First-principles data

monoclinic HfO₂, interstitial Mo, charge +3, spin 1/2, about C1 symmetry, nucleus: Mo with 7 O at 2.03 to 2.29 Å and 1 Hf at 2.50 Å, part of the defect and with the most spin
functional: PBEsol on HSE06 geometries
remark: transition-metal guests' couplings missed their lab check; the orbital term is left out, and may be large
isotropic ⁹⁵Mo hyperfine coupling a: 24.3 MHz
axial ⁹⁵Mo hyperfine coupling b (A∥ = a + 2b): -25.1 MHz